PBE0-D3(BJ)//ωB97X-D3(BJ) run on the gas-phase dissociative electron attachment e⁻ + Ti(CH2tBu)Cl3 → Ti(CH2tBu)Cl2⁻ (rearranged) + Cl (remark: not checked against measurements) finished: Eth (thermochemical, 0 K) = 2.62 eV
LDA on r2SCAN+rVV10 geometries run on short-circuited IrO₂(100)/Hf₀.₅Zr₀.₅O₂(001)/IrO₂(100) capacitor with a polar Pca2_1 film and O-terminated electrodes, 8 cation planes thick, ordered alloy, rutile IrO2 strained to fit the film, abrupt single-domain model, polarization counted from cubic fluorite, with 1/2 O added for each outermost cation at its top interface, polarized toward the top interface, reached by spontaneous reversal from the opposite polarity (remark: the same calculation in HSE06 missed its lab check) finished: Schottky barrier for electrons ΦBn (P away from the contact) = 3.16 eV, n-type Schottky barrier with polarisation pointing towards the interface = 2.23 eV, hole Schottky barrier height with polarization pointing away from the interface = 0.82 eV, Schottky barrier for holes ΦBp (P toward the contact) = 1.75 eV
ωB97X-D3(BJ) run on reactant complex of the gas-phase silylation Ti(N(CH3)2)4 + SiH2Cl2 → Ti(N(CH3)2)3(SiHCl2) + HN(CH3)2, spin multiplicity 1 finished: H–N distance (bond formed in the reaction) = 2.43 angstrom, H-N Mayer bond order (bond formed by the reaction) = 0.00
rev-vdW-DF2 on r2SCAN+rVV10 geometries run on a-SnO₂, reaction Sn-O + NH3 → Sn-NH2 + H-O of one molecule with one Sn-O bond, averaged over 3 representative bonds (remark: barely checked against measurements; a learned potential made the glass; probably about 0.2 eV too low, to judge by coupled cluster on molecules; the search is unsure in glasses with a metal; at some sites the attacked bond doesn't fully break; at some sites it includes a lasting rearrangement of the glass) finished: ETS (vs. free gas + empty glass) = 3.08 eV
rev-vdW-DF2 run on Ta(110) (clean surface), ordered monolayer of the phosphonic acid C2H7O3P (R-PO(OH)2 → RPO3H* + ½ H2, R = ethyl), 3.72 molecules per square nanometre, with 2 in the computational cell finished: average number of bonds to the surface = 3.5 per molecule, average O–Ta bond length (molecule–surface) = 2.31 angstrom
binary-encounter-Bethe (BEB) theory on Hartree-Fock orbitals with an ωB97M-V threshold run on gaseous Al(OH)2, name: dihydroxoaluminium (remark: this method missed its lab check) finished: maximum total electron-impact ionization cross section = 6.32 Å²
hybrid DFT (HSE06) run on diamond cubic silicon (Fd3̄m), pair made of a substitutional S impurity and an interstitial F atom (S(Si)–Fᵢ), charge 0, spin 1/2, about Cs symmetry, nucleus: F with 1 Si at 1.62 Å, part of the defect, 3.24 Å from the atom with the most spin (remark: probably depends on the cell's size; sensitive to the k-mesh; rough, as it's sensitive to the k-mesh; in a test radical the isotropic part was over 25% off the all-electron value) finished: Fermi contact hyperfine constant for ¹⁹F = 37.1 MHz, anisotropic hf coupling A_aniso of ¹⁹F (A∥ = A_iso + 2A_aniso) = 2.79 MHz
ωB97M-V/SMD//B3LYP-D4 run on first-order saddle point in the aqueous H₃O⁺ acid hydrolysis of the Ga-N bond of the GaF₂(H₂O)-NHGa(OH)₂(H₂O) cluster modelling GaN, 3 further explicit waters, etchant at 1 mol/L, hydrolysis; at this point: Ga-N breaks and H transfer finished: WBI of the Ga–N bond to the leaving group = 0.12, q_IAO(central Ga) = 1.42 e, IAO charge on the leaving N = -0.99 e
hybrid DFT (HSE06) run on monoclinic zirconia (P2₁/c), pair made of a La-for-Zr substitution and a Si-for-Zr substitution (LaZr–SiZr), charge 0, spin 1/2, about C1 symmetry, nucleus: Zr with 7 O at 2.08 to 2.27 Å, 2.27 Å from the atom with the most spin (remark: a lower, rearranged state exists; the isotropic part is numerically unsure by about 3 MHz; the isotropic part lacks core polarization) finished: zirconium-91 principal hyperfine coupling (smallest in magnitude) = 9.75 MHz, intermediate-magnitude principal value of the ⁹¹Zr hyperfine tensor = 10.6 MHz, largest-magnitude principal value of the ⁹¹Zr hyperfine tensor = 11.2 MHz
ωB97M-V//ωB97X-D3(BJ) run on gaseous Cr(CO)4(NH3), name: amminetetracarbonylchromium (remark: not checked against measurements) finished: vertical first electron affinity = 0.71 eV, AEA = 0.93 eV, negative-ion vertical detachment energy = 1.30 eV
HISS run on V_Si near the interface of SiO₂ on a strain-relaxed Si₀.₇₅Ge₀.₂₅(001) substrate, 3.8 Å into Si₀.₇₅Ge₀.₂₅ from interface 1, local environment 1 Ge + 3 Si (remark: one site in one model; one charge is only metastable; includes a wider rearrangement of the stack; the carrier is trapped on other atoms nearby; its rebonding leaves an atom further out short of a bond; the defect moves or rebonds away from this site; not converged with the cell's size; the same calculation in HSE06 missed its lab check) finished: thermodynamic charge-state transition energy (-1/-2) from the valence band top of Si₀.₇₅Ge₀.₂₅ = 1.35 eV
r2SCAN+rVV10//rev-vdW-DF2 run on adsorbed O₂ on chd-precovered (1.2 nm⁻²) Ru(101̄5), 1.69 nm² cell, chd: 1,3-cyclohexadiene (remark: the same calculation in rev-vdW-DF2 missed its lab check on clean surfaces; an adsorbed state may be short-lived; it may split as it lands) finished: Ead (negative = bound) = -2.69 eV
r2SCAN-D4/SMD//B3LYP-D4 run on aqueous cleavage of the Si-N bond of Si(OH)₃-NHSi(OH)₃ (a cluster model of silicon nitride) by the HO₂⁻ anion with its O-O bond intact, 3 additional explicit water molecules, 1 M etchant, associative mechanism (remark: this method missed its lab check) finished: Gibbs energy ΔG of the post-reactive complex relative to the reactants at infinite separation (25 °C) = -56.8 kJ/mol
optB86b-vdW on r2SCAN geometries run on ditantalum nitride (Ta₂N) (P3̄1m), Zr diffusion via vacancies, substituting for Ta, as a complex with a vacant Ta site (remark: the same calculation in r2SCAN missed its lab check) finished: Ea for diffusion at constant cv = 3.51 eV
PBEsol on rescaled r2SCAN geometries run on titanium aluminide (TiAl) (P4/mmm), Ar at a vacancy trap on the Al sublattice (remark: not checked against measurements; run without spin, though r2SCAN would give the crystal moments) finished: log₁₀ cv for 50% Ar trapping at 100 °C (cv in vacancies per host atom) = -59.3, log₁₀ cv for 50% Ar trapping at 400 °C (cv in vacancies per host atom) = -33.2, log₁₀ cv for 50% Ar trapping at 800 °C (cv in vacancies per host atom) = -21.1
DFT (r2SCAN) run on wurtzite AlN alloyed with Ca and Hf at 8.33% and 8.33% of the cation sites, respectively, (0001) epitaxial film, biaxial strain of -2%, alloy modelled by one Al₄₀Ca₄Hf₄N₄₈ SQS, spatially uniform P reversal passing through hexagonal BN-like layers (remark: not checked against measurements) finished: polarisation switching barrier = 514.4 meV per formula unit, relative energy of the reversed state (initial state = 0, dopants not redistributed) = 18.3 meV per formula unit, Ps = ΔP/2 along the c axis = 133.0 μC cm⁻²
RPBE//r2SCAN+rVV10 run on otherwise clean (110)-oriented InP surface, reaction CH3* + H* → CH4(g) (recombinative desorption) at two top atoms that face each other across a trough (In-CH3 and P-H), surface cell area 1.47 nm² (remark: r2SCAN+rVV10 missed its lab check on barriers) finished: activation barrier = 1.16 eV, reverse reaction barrier relative to the adsorbed product state = 1.91 eV
rev-vdW-DF2 run on reaction Ni(EtCp)2* → Ni(EtCp)* + (EtCp)* on Al-terminated Ni2Al3(10-11) (remark: this method puts whole depositions too far uphill) finished: ΔrE for separately adsorbed species = -3.23 eV
r2SCAN with half a core hole run on amorphous In₂O₃, O atom (neighbours In at 2.06 Å (which has 5 O), In at 2.08 Å (5 O), In at 2.08 Å (5 O); 2.52 Å from the defect) at an O vacancy (charge +2; the missing O was bonded to 4 In; nearest metals In at 2.4 Å, In at 2.4 Å, In at 2.4 Å, In at 2.5 Å and In at 3.1 Å), spectral broadening 1 eV, measured ZnO peak used as the energy calibration standard (remark: such values missed their lab check; a learned potential made the glass) finished: leading-edge position of the O K-edge XAS at σ_abs = 0.25 Mb = 531.13 eV, intensity-weighted mean energy of the O K-edge absorption (528–548 eV) = 538.78 eV, O K-edge NEXAFS peak position (1st of 4) = 534.0 eV, O K-edge photoabsorption peak location (no. 2 of 4) = 537.5 eV, O K-edge absorption peak energy (3rd of 4 peaks) = 540.6 eV, energy position of peak 4 of 4 in the O K-edge X-ray absorption near-edge structure = 544.0 eV
rev-vdW-DF2 run on ZrCl₃* → ZrCl₂* + Cl* on the Al-terminated D0₂₃ ZrAl₃(110) surface finished: transition-state Zr–Cl bond length for the bond being broken = 3.37 angstrom, ν_imag of the transition state (magnitude, slab frozen) = 90 cm-1, total net Bader charge of the adsorbed species in the TS geometry = -1.16 e, E_ZPE(TS) − E_ZPE(IS) = -0.01 eV
LAK on r2SCAN geometries run on In-Ga-O in the amorphous phase (In:Ga at. ratio 1:5), O atom (bonded to 1 In and 3 Ga; to 1 In and 2 Ga without the defect; 2.28 Å from the defect) at an O vacancy (charge 0; the missing O was bonded to 3 Ga; nearest metals Ga at 1.4 Å, Ga at 1.8 Å, Ga at 2.2 Å, Ga at 3.4 Å and Ga at 3.4 Å) (remark: such values missed their lab check; a learned potential made the glass) finished: ¹⁷O quadrupole coupling constant (C_Q) = -3.34 MHz
DFT (r2SCAN) run on iridium monosilicide (IrSi) (Pnma), free-standing [001] NW (diameter 0.86 nm), 26 atoms/cell, cell formula Ir₁₃Si₁₃ (remark: not checked against measurements) finished: formation energy per atom relative to the parent bulk crystal at 0 K = 0.949 eV per atom, surface excess energy based on nominal area at 0 K = 2.32 J/m²
DFT (r2SCAN) run on iridium oxide (IrO₂) (P4₂/mnm), Y diffusion via vacancies, substitutional on the Ir site, paired with an Ir vacancy, chemical potentials limited by the elemental phases or spontaneous vacancy formation, competing compounds neglected (remark: this method missed its lab check; a structure wasn't relaxed in its final electronic state; diffusion in real samples may be far faster) finished: activation energy of diffusion with equilibrium vacancies, Ir-rich = 8.15 eV, activation energy of diffusion with equilibrium vacancies, O-rich = 5.29 eV
r2SCAN+rVV10 run on polar orthorhombic (Pca21) ZrO2 with uncompensated vacancies on 1.56% of the O sites, (111) film at 0% biaxial strain, Zr32O63 cell, lowest unconstrained path found for polarization reversal in 32 formula units (remark: not checked against measurements; a path that begins at a vacancy wasn't tried) finished: polarisation switching barrier = 40.1 meV per formula unit